Formula, Symmetry, System, Theory, Result, experimental value
CsNaS3, Cmc2_1, -, r²SCAN+rVV10, ρ_calc 3.05 g/cm³; decomposition energy (negative if stable) 29 meV atom⁻¹; cohesive energy 3.12 eV per atom, -
Ba15CrSn8Te24, P1, -, HSEsol, ρ_calc 5.38 g/cm³; decomposition energy (negative if stable) 72 meV atom⁻¹, -
ReSi2, I4/mmm, -, r²SCAN+rVV10, ρ_calc 10.33 g/cm³; cohesive energy 6.05 eV per atom; D(EF) 0.393 per eV per atom, density = 10.84 g/cm³ (tetragonal)
beta-NiZn, Pm-3m, non-spin-polarized, r²SCAN, ρ_calc 8.91 g/cm³; cohesive energy 3.28 eV per atom; D(EF) 0.645 per eV per atom, -
In8As7P, F-43m, -, r²SCANh, ρ_calc 5.49 g/cm³, -
RbBa2Ta3O10, P4/mmm, -, r²SCAN+rVV10, ρ_calc 7.28 g/cm³; decomposition energy (negative if stable) 18 meV atom⁻¹; cohesive energy 6.89 eV per atom, -
Pt3Te8, R-3, -, r²SCAN, ρ_calc 9.25 g/cm³; decomposition energy (negative if stable) 97 meV atom⁻¹; cohesive energy 3.45 eV per atom; D(EF) 0.29 per eV per atom, -
CrCo6Ga5, Cmmm, -, r²SCAN, ρ_calc 8.96 g/cm³; decomposition energy (negative if stable) 20 meV atom⁻¹; cohesive energy 3.97 eV per atom; D(EF) 0.41 per eV per atom, -
Sr23ZnNi24O72, Cm, non-spin-polarized, r²SCAN+U, ρ_calc 5.34 g/cm³, -
Dy4Cu3Sb8, I-42m, -, r²SCAN, ρ_calc 8.43 g/cm³; decomposition energy (negative if stable) 3 meV atom⁻¹; D(EF) 0.27 per eV per atom, -
TiB, Pnma, -, r²SCAN+rVV10, ρ_calc 4.62 g/cm³; decomposition energy (negative if stable) -19 meV atom⁻¹; cohesive energy 6.52 eV per atom; D(EF) 0.45 per eV per atom, "density = 4.5 g/cm³, cohesive energy = 279 kcal/mol (298 K)"
Y5Bi3, Pnma, -, r²SCAN, ρ_calc 7.50 g/cm³; decomposition energy (negative if stable) -8 meV atom⁻¹; cohesive energy 4.30 eV per atom; D(EF) 0.43 per eV per atom, -
NiSi3, P21/m, -, r²SCAN, ρ_calc 4.25 g/cm³; decomposition energy (negative if stable) 128 meV atom⁻¹; cohesive energy 4.79 eV per atom; D(EF) 0.28 per eV per atom, -
Y3CuGeSe7, P6_3, -, r²SCAN, ρ_calc 5.63 g/cm³; decomposition energy (negative if stable) 11 meV atom⁻¹; cohesive energy 4.64 eV per atom, "density = 5.773 g/cm³ (hexagonal, calculated from X-ray cell)"
Hg3CdSe4, I-42m, -, r²SCAN+rVV10, ρ_calc 7.41 g/cm³; decomposition energy (negative if stable) 22 meV atom⁻¹; cohesive energy 2.13 eV per atom, -
RhSbSe, P2_13, -, r²SCAN, ρ_calc 8.36 g/cm³; decomposition energy (negative if stable) -126 meV atom⁻¹; cohesive energy 4.13 eV per atom, "density = 8.56 g/cm³ (pyrite type, 298 K, ordered, X-ray density)"
GdBr2Cl, C2/m, -, r²SCAN+rVV10, ρ_calc 4.27 g/cm³; decomposition energy (negative if stable) 44 meV atom⁻¹; cohesive energy 4.41 eV per atom, -
Lu3Co2Al3, Cmcm, -, r²SCAN, ρ_calc 8.01 g/cm³; decomposition energy (negative if stable) 59 meV atom⁻¹; cohesive energy 4.53 eV per atom; D(EF) 0.50 per eV per atom, -
CeB12 (cerium dodecaboride), Fm-3m, -, r²SCAN, ρ_calc 4.19 g/cm³; decomposition energy (negative if stable) 57 meV atom⁻¹; cohesive energy 6.28 eV per atom; D(EF) 0.24 per eV per atom, -
Y7Cu16TiO32, P1, -, r²SCAN+U, ρ_calc 6.11 g/cm³; decomposition energy (negative if stable) 28 meV atom⁻¹, -
Nb48Si15Sb, P1, -, r²SCAN, ρ_calc 7.56 g/cm³; decomposition energy (negative if stable) 26 meV atom⁻¹; cohesive energy 6.42 eV per atom; D(EF) 0.61 per eV per atom, -
SrRh4Zn8, I4/mmm, -, r²SCAN, ρ_calc 8.29 g/cm³; decomposition energy (negative if stable) 31 meV atom⁻¹; cohesive energy 3.12 eV per atom; D(EF) 0.34 per eV per atom, -
NbCoB2, Pnma, -, PBEsol, ρ_calc 7.68 g/cm³; decomposition energy (negative if stable) 13 meV atom⁻¹; D(EF) 0.42 per eV per atom, -
AgZn2AlSe4, I-42m, -, r²SCAN+rVV10, ρ_calc 5.17 g/cm³; decomposition energy (negative if stable) 10 meV atom⁻¹; cohesive energy 3.40 eV per atom, -
Ga12Si36C36PN11, Cm, -, r²SCAN, ρ_calc 4.00 g/cm³; decomposition energy (negative if stable) 79 meV atom⁻¹; cohesive energy 5.90 eV per atom, -
La4N3, C2/m, -, r²SCAN+rVV10, ρ_calc 6.69 g/cm³; decomposition energy (negative if stable) 25 meV atom⁻¹; cohesive energy 5.83 eV per atom; D(EF) 0.45 per eV per atom, -
Li3La2(BO3)3, P21/c, -, r²SCAN, ρ_calc 4.33 g/cm³; decomposition energy (negative if stable) 4 meV atom⁻¹; cohesive energy 6.30 eV per atom, -
Mg15Hf48SnN16, Fmm2, -, r²SCAN, ρ_calc 10.86 g/cm³; decomposition energy (negative if stable) 93 meV atom⁻¹; cohesive energy 5.90 eV per atom; D(EF) 0.55 per eV per atom, -
Hg2CdTe2S, Cmc2_1, -, SCAN, ρ_calc 7.13 g/cm³; D(EF) 0.00 per eV per atom, -
ZrGa2Al2C4, P-3m1, -, r²SCAN, ρ_calc 5.05 g/cm³; decomposition energy (negative if stable) 207 meV atom⁻¹; cohesive energy 5.57 eV per atom; D(EF) 0.10 per eV per atom, -
LiZnGaSe3, Cm, -, r²SCAN+rVV10, ρ_calc 4.62 g/cm³; decomposition energy (negative if stable) 17 meV atom⁻¹; cohesive energy 3.36 eV per atom, -
KCrO2 (potassium chromite), P6_3/mmc, -, r²SCAN+U, ρ_calc 4.27 g/cm³; decomposition energy (negative if stable) -68 meV atom⁻¹, -